Calculated properties

## gas-phase dissociative ionization e⁻ + YH(tBu)2 → YH(tBu)⁺ + tBu + 2 e⁻
B2GP-PLYP-D3(BJ)//ωB97X-D3(BJ) results
remark: not checked against measurements
thermochemical reaction threshold ΔE(0 K): 7.91 eV

## otherwise hydrogen-terminated 4H-SiC(112̄0) surface, reaction CH3* + H* → CH2* + H2(g) (elimination from an adsorbed fragment; the group's H leaves with the other site's H) at two bonded surface atoms (Si-CH3 and C-H), periodic cell with a 1.07 nm² cross section
rev-vdW-DF2//r2SCAN+rVV10 results
remark: not checked against measurements; the path's product lies well above the lowest
reverse barrier from the adsorbed products: 0.24 eV

## α-quartz germanium(IV) oxide, O-site vacancy next to the H interstitial (V(O)–Hᵢ), charge +1, C1 symmetry, local vibrational mode: the 4th highest of 4, mostly of atoms other than the defect's H, in a phonon gap
r²SCAN results
remark: its lab check passed, but had no case like this
harmonic vibrational frequency: 419 cm-1
harmonic frequency with the defect's H replaced by D: 410 cm-1
¹⁸O-labelled mode wavenumber in the harmonic approximation (label replacing one ¹⁶O at 1.00 Å from the H of the defect): 404 cm-1

## IrSi [Pnma], 0.2 at.% excess Si
r2SCAN + transition-state theory with r2SCAN vibrations results
remark: this method missed its lab check on diffusion in compounds; the perfect crystal would probably distort at 0 K; a lower path may exist; the crystal distorts easily, so it may depend on the cell; may not be converged with the cell's size
D0 for net transport of whole formula units (not tracer), ∥ b: 4e-07 cm²/s

## Ta₂O₅ glass, reaction Ta-O + HCl → Ta-Cl + H-O of one molecule with one Ta-O bond, site selected as typical, Ta–O distance 1.87 Å, first shell of 6 O for the attacked Ta and 2 Ta for the leaving O, Ta–O–Ta = 135°
r2SCAN+rVV10 results
remark: a learned potential made the glass; other bonds change too; the molecule splits at another bond first; the attacked bond doesn't fully break
ZPVE contribution to the reaction energy ΔEr (w.r.t. the gas-phase reactant and guest-free glass): 0.16 eV

## (100) surface of AgCl, reaction Ag* + Cl* + C2H6(g) → Ag vacancy + Ag(C2H5)(g) + HCl(g) at a top Ag atom (originally bonded to 4 Cl), lateral cell area of 1.81 nm²
HSE06-D3(BJ)//r2SCAN+rVV10 results
remark: r2SCAN+rVV10 missed its lab check on which materials etch; the whole slab distorted, so it may not be the real surface
net reaction energy per atom removed: 4.48 eV

## amorphous In-Ga oxide (In:Ga = 1:1), O atom (neighbours Ga at 1.90 Å (which has 4 O), Ga at 1.96 Å (4 O), In at 2.13 Å (5 O)), defect-free, quenched sample 8
HSE06 ΔSCF on r2SCAN geometries results
remark: not checked against measurements; a learned potential made the glass
core-electron binding energy shift ΔCEBE of O 1s from the O mean in the defect-free film: 0.22 eV

## hexagonal La2O3 [P-3m1], vanadium (V, which isn't a vacancy) on La's site, charge 0, spin 1, about C3v symmetry, nucleus: La with 7 O at 2.36 to 2.75 Å, 3.93 Å from the atom with the most spin, mean of 6 alike
DD-PBE0 on HSE06 geometries results
spin density integrated over the atom's Voronoi cell: 0.001 electrons

## H_i in a-In-Hf-Zn-O (In:Hf:Zn = 3:1:2), 145-atom supercell, sample 4
HSE06 (relaxed in HSE06) results
remark: a learned potential made the glass; the activation energy is too high, to judge by measurements on In-Ga-Zn oxides
Em (long-range, from the deepest site), q = +1: 1.26 eV

## monoclinic HfO2 [P21/c], vacancy of Hf next to interstitial H, net spin 1 μB at charge -2 and 0 μB at charge -3
HISS results
remark: one charge is never the lowest (negative U)
mass-weighted displacement ΔQ between charge states -2 and -3: 3.63 amu^½ Å
largest single-atom relaxation between charge states -2 and -3: 0.60 angstrom

## amorphous oxide of In and Ga in the atomic ratio 1:2, Ga atom (with a share of the trapped electrons; neighbours O at 1.83, 1.84 and 1.92 Å; nearest metal In at 2.54 Å; 3.7 Å from the defect) at interstitial H (charge -1; as a hydroxyl; nearest metals Ga at 2.4 Å, Ga at 2.4 Å, Ga at 2.5 Å, In at 2.6 Å and Ga at 3.1 Å)
LAK on r2SCAN geometries results
remark: such values missed their lab check; a learned potential made the glass; metals trap two of the electrons, and in HSE06 such forms are almost never as stable as charge +1; includes a lasting rearrangement of the glass
⁷¹Ga quadrupole coupling constant (C_Q): -13.6 MHz
EFG asymmetry parameter η: 0.77

## amorphous In-Ga oxide (In:Ga = 3:1), O atom (bonded to 3 In; 2.53 Å from the defect) at an O vacancy holding two H (charge 0; as two H on metals; the missing O was bonded to 2 In and 2 Ga; nearest metals Ga at 1.8 Å, In at 2.3 Å, Ga at 2.5 Å, In at 2.6 Å and Ga at 3.5 Å)
LAK on r2SCAN geometries results
remark: such values missed their lab check; a learned potential made the glass
electric quadrupole coupling constant C_Q of the O-17 nucleus: 4.49 MHz

## amorphous phase of In-Ga-Zn-O with 1:2:1 cation stoichiometry, O atom (bonded to 1 In and 3 Zn; 2.92 Å from the defect) at an O vacancy holding two H (charge 0; as two H on metals; the missing O was bonded to 2 In, 1 Ga and 1 Zn; nearest metals Zn at 2.1 Å, In at 2.2 Å, Ga at 2.3 Å, In at 2.4 Å and In at 3.3 Å)
LAK on r2SCAN geometries results
remark: such values missed their lab check; a learned potential made the glass
electric quadrupole coupling constant C_Q of the O-17 nucleus: -1.75 MHz

## substitutional N on the O site in amorphous Ga-Zn-O (Ga:Zn = 1:2), parent site O, CN = 4: Ga (1.85 Å), Zn (2.01, 2.01, 2.10 Å)
HSE06 results
remark: a learned potential made the glass; not checked against measurements, and a related check on crystals missed; a single hole may be bound too weakly; one site in one model; may include the glass's own relaxation
effective Hubbard correlation energy U of the defect: -0.29 eV

## InGaZnO4 [P2/m], Ga on Zn's site next to a vacancy of Zn, with its cations ordered, net spin 1 μB at charge +2 and 0 μB at charge +1
HISS results
remark: one charge is never the lowest (negative U); this method missed its lab check
transition level ε(+2/+1) measured from the VBM: 1.58 eV
transition level ε(+2/+1) measured down from the CBM: 2.47 eV

## ferroelectric Pca2_1 HfO₂(001) film sandwiched between Ti-terminated TiN(111) electrodes under short-circuit conditions, 8 cation planes thick, rock-salt TiN strained to fit the film, abrupt single-domain model, polarization counted from cubic fluorite, with 1 O added for each outermost cation at its top interface, polarized away from the top interface
spin-polarized r2SCAN+rVV10 on geometries relaxed without spin results
remark: not checked against measurements; includes any change in the interface's reconstruction
uncorrected oxygen incorporation energy at the stoichiometric interface with respect to O₂ at 0 K: -5.26 eV per O added

## amorphous oxide of Ga and Zn in the atomic ratio 2:1, O atom (neighbours Ga at 1.83 Å (which has 3 O), Ga at 1.84 Å (4 O), Zn at 2.05 Å (4 O); 2.84 Å from the defect) at interstitial H (charge -1; as H on metal; nearest metals Ga at 1.6 Å, Zn at 2.1 Å, Zn at 2.8 Å, Ga at 2.9 Å and Zn at 3.5 Å)
r2SCAN ΔSCF results
remark: not checked against measurements; a learned potential made the glass; usually not the lowest form at this charge; includes a lasting rearrangement of the glass; without the cell's charged background, about 0.2 eV higher per unit of positive charge
core-electron binding energy shift ΔCEBE of O 1s from the O mean in the defect-free film: -0.33 eV

## zinc-blende gallium monoarsenide, Ga antisite on the As site next to an As-site vacancy (Ga(As)–V(As)), total spin moment of 1 μB in the -2 charge state and 0 μB in the -3 charge state, with a metastable structure in the -2 charge state
HISS results
remark: one charge is never the lowest (negative U); the same atoms are lower as another defect; this method missed its lab check
transition level ε(−2/−3) measured from the VBM: 1.11 eV
transition level ε(−2/−3) measured down from the CBM: 0.61 eV

## N dangling bond backed by two Si, with the N replaced by Se, near the interface of Si₃N₄ on polar Al₀.₂₅Ga₀.₇₅N, a-Si₃N₄, 3.3 Å from interface 1 on metal-polar Al₀.₂₅Ga₀.₇₅N(0001)
HISS results
remark: one site in one model; includes a wider rearrangement of the stack; the same calculation in HSE06 missed its lab check
0/-2 CTL relative to the Al₀.₂₅Ga₀.₇₅N VBM: 4.34 eV

## bare Mo(110), band of the rock of CH3 bonded to Al (the lower in wavenumber of 2 such; one mode per cell) at the reacting site after the step AlMe3 → AlMe2* + Me*, 1.1 nm² cell
rev-vdW-DF2 results
remark: such values missed their lab check in r2SCAN+rVV10; the product may have lower forms
harmonic frequency: 599 cm-1

## Mg_6 on α-cristobalite SiO₂(101) with 4.9 F/nm², minimum-energy surface-parallel geometry
r2SCAN+rVV10 results
remark: the flat form isn't level
minimum Mg-Mg interatomic distance in the cluster: 3.09 angstrom
shortest distance to a surface F atom: 3.25 angstrom
Bader charge transfer from the cluster to the support (positive when the cluster loses electrons): 0.22 e
net Hirshfeld spin moment of the cluster: 0.0 μ_B
adhesion energy relative to the free cluster frozen in its supported geometry (positive = bound): 0.51 eV

## zinc-blende ZnS, substitutional Ti on the Zn site (Ti(Zn)), spin magnetic moments of 0 and 1 μB in charge states +2 and +1, respectively
DD-r2SCAN + one-dimensional multiphonon theory with HSE06 coupling results
remark: other routes probably dominate; such values missed their lab check badly, and real capture can be far faster
direct multiphonon hole capture cross-section at 300 K, charge state +1: 7.5e-23 cm²

## bulk MgO [Fm-3m], etch reaction MgO(s) + 2 HCl(g) + 2 THF(g) → MgCl2(THF)2(g) + H2O(g)
HSE06-D3(BJ)//r2SCAN+rVV10 results
remark: only r2SCAN+rVV10 has a lab check's verdict
net reaction energy per atom removed: -0.77 eV

## amorphous oxide of In and Zn in the atomic ratio 1:1, O atom (bonded to 2 In and 2 Zn; 2.98 Å from the defect) at an O vacancy with one H 2.0 Å away (charge -1; as H on metal; the missing O was bonded to 3 In and 1 Zn; the metals nearest to the vacant site are Zn at 1.5 Å, In at 2.0 Å, In at 2.3 Å, In at 2.8 Å and In at 3.0 Å)
r²SCAN results
remark: not checked against measurements; a learned potential made the glass; it may ionize in a larger cell; metals trap two of the electrons, and in HSE06 such forms are almost never as stable as charge +1; without the cell's charged background, about 0.2 eV higher per unit of positive charge; with the core hole its sign may differ
O 1s XPS binding energy shift (initial-state approximation) referenced to the mean of all O sites in the defect-free film: 0.12 eV
O 1s binding energy shift in the initial-state approximation, relative to the same atom without the defect: -0.07 eV

## amorphous phase of In-Ga-Zn-O with 2:1:3 cation stoichiometry, Zn atom (bonded to 3 O at 1.81 to 2.02 Å), defect-free quenched configuration #5
r²SCAN results
remark: such values missed their lab check; a learned potential made the glass
⁶⁷Zn NQCC (C_Q): 51.1 MHz
EFG asymmetry parameter η: 0.81

## Zn(C₂H₅)₂ on ruthenium(0001) with a Me-amd precoverage of 3.1 per nm², 1.59 nm² cell, Me-amd: N,N'-dimethylacetamidinate
RPBE//rev-vdW-DF2 results
remark: the same calculation in rev-vdW-DF2 missed its lab check on clean surfaces
adsorption energy ΔE_ads (exothermic negative): 1.85 eV

## amorphous oxide of In and Zn in the atomic ratio 1:3, O atom (bonded to 4 Zn at 1.92 to 2.04 Å), defect-free quenched configuration #6
HSE06 on r2SCAN geometries results
remark: such values missed their lab check; a learned potential made the glass
electric quadrupole coupling constant C_Q of the O-17 nucleus: -1.53 MHz

## N dangling bond (backed by two Si) near the interface of Si3N4 on GaN(1-100), 3.4 angstroms inside the Si₃N₄ (amorphous) from interface 2
TASK results
remark: one site in one model; the same calculation in HSE06 missed its lab check
U_eff = E(q+1) + E(q−1) − 2E(q) at q = 0: 0.46 eV

## Ge(110) surface with its remaining dangling bonds terminated by H, reaction GeH3Cl(g) → GeH3* + Cl* (dissociative adsorption) at two bonded surface atoms (bare Ge and bare Ge), 1.36 nm² slab cell
RPBE//r2SCAN+rVV10 results
remark: r2SCAN+rVV10 missed its lab check on barriers
transition-state energy relative to the adsorbed state: 0.44 eV
TS energy vs. separated reactants: 0.63 eV
reverse reaction barrier: 1.57 eV
Ea,overall (largest energy increase from any state to a later one): 0.63 eV

## zinc-blende SiGe [F-43m], Ga on Si's site next to interstitial H, an ordered alloy, charge -1, spin 1/2, about Cs symmetry, nucleus: Ga with 4 Ge at 2.40 to 2.41 Å, part of the defect, 4.36 Å from the atom with the most spin
DD-PBE0 on HSE06 geometries results
remark: this charge is never the stable one; probably depends on the cell's size
spin density integrated over the atom's Voronoi cell: 0.006 electrons

## As-vacancy defect near the interface of pseudomorphically strained In₀.₅Ga₀.₅As on InP(001), 6.6 Å into the In0.5Ga0.5As from interface 1, at a site bonded to 2 Ga + 2 In, Fermi level at the VBM of In0.5Ga0.5As, against grey As
HISS results
remark: one site in one model; not converged with the cell's size; not checked against measurements
E^f (q = -1): 4.30 eV

## wurtzite aluminium nitride, substitutional Mn on the Al site (Mn(Al)), neutral defect with 4 unpaired electrons
HSE06 (partly with r2SCAN force constants) + T-matrix results
remark: not checked against measurements; leaves out scattering by the defect's spin or reorientation
lowest resonance frequency of phonon scattering from scattering phase shifts, sharp and broad resonances alike: 5.3 THz